alpha-Ta2C, at a pressure of 3 GPa by DFT (PBEsol) (remark: doubtful) -> c-axis Drude plasma frequency 3.864 eV
rhombohedral Sb, (0001) in-plane biaxial strain of -1% by DFT (PBEsol) -> c-axis Drude plasma frequency 1.953 eV, E_strain 1.961 meV/atom, average of the two in-plane principal stresses (tension taken as positive) -0.990 GPa
AlB2-type TiB2 in P6/mmm, +2% biaxial strain in the (0001) plane by DFT (PBEsol) (remark: doubtful) -> c-axis Drude plasma frequency 3.163 eV
D022 TiAl3 by DFT (r2SCAN) (remark: doubtful) -> c-axis Drude plasma frequency 4.144 eV
Hf2CuAl in P4/mmm by DFT (r2SCAN) (remark: doubtful) -> c-axis Drude plasma frequency 3.404 eV, ρ × λ parallel to the c axis 24.89 10⁻¹⁶ Ω m²
NiCu in P4/mmm, on the lattice of IrCu by DFT (PBEsol) -> c-axis Drude plasma frequency 5.019 eV, directionally averaged resistivity–mean free path product 6.717 10⁻¹⁶ Ω m², ab-plane ρ × λ 6.212 10⁻¹⁶ Ω m², ρ × λ parallel to the c axis 8.022 10⁻¹⁶ Ω m²
TaMo2CN2 in P-6m2 by DFT (PBEsol) (remark: doubtful) -> c-axis Drude plasma frequency 4.365 eV, ρ × λ parallel to the c axis 13.19 10⁻¹⁶ Ω m²
MgAlSi in P4/nmm, at the lattice parameters of NaAlSi by DFT (r2SCAN) (remark: doubtful) -> c-axis Drude plasma frequency 5.377 eV
AlMoC2 in P-6m2 by DFT (PBEsol) -> c-axis Drude plasma frequency 6.976 eV, directionally averaged resistivity–mean free path product 11.97 10⁻¹⁶ Ω m², ab-plane ρ × λ 16.09 10⁻¹⁶ Ω m², ρ × λ parallel to the c axis 7.921 10⁻¹⁶ Ω m², Voigt-Reuss-Hill Poisson ratio ν_VRH 0.326, vL (polycrystal) 8.117 km/s
AgAl4 in I4/mmm, on the lattice of CuAl4 by DFT (r2SCAN) (remark: doubtful) -> c-axis Drude plasma frequency 6.995 eV, ρ × λ parallel to the c axis 11.30 10⁻¹⁶ Ω m²
HfZrBSi in P4/mmm by DFT (PBEsol) (remark: doubtful) -> c-axis Drude plasma frequency 5.455 eV
MoTiN2 in R3m by DFT (PBEsol) (remark: doubtful) -> c-axis Drude plasma frequency 1.764 eV, ρ × λ parallel to the c axis 42.22 10⁻¹⁶ Ω m²